First-principles data

GFN1-xTB (tight binding) run on MoS2 (moly disulfide), two-dimensional crystal, strained -1.2% along both in-plane axes finished: strain energy per atom = 3.081 meV/atom, mean in-plane stress (σ_xx + σ_yy)/2 (negative in compression) = -1.352 N/m
DFT (PBE) run on BaSrZrTiO6 [F-43m], +2% biaxial strain in the (001) plane finished: strain energy per atom = 10.64 meV/atom, average in-plane stress (tensile positive) = 5.995 GPa
MACE-MPA-0+D3(BJ) (machine-learned potential) run on rhombohedral PI3 (phosphorus(III) iodide) [R-3, no. 148], uniaxial [1-100] strain of -1.5% (remark: doubtful: this method may have relaxed the cell to another structure than the given one) finished: strain energy per atom = 0.974 meV/atom, uniaxial stress σ (positive in tension) = -0.643 GPa
PET-OMAD-S+D3(BJ) (machine-learned potential) run on monoclinic Ag1 Au1 Te4 [P2/c, no. 13], uniaxial [010] strain of -0.75% (remark: doubtful: it relaxed to a cell whose proportions differ from the given one's by over 8%) finished: strain energy per atom = 0.239 meV/atom, uniaxial stress σ (positive in tension) = -0.367 GPa